First-principles data

compound, space group, method, spin polarization at the Fermi level [%]
CuV2Se2S2, F-43m, r2SCAN meta-GGA, 86
NiPd9Zn2, No. 123, r2SCAN meta-GGA, -22
La8As3P4, C2/m, r2SCAN+rVV10, -2
Ba6AsN, No. 12, r2SCAN+rVV10, -76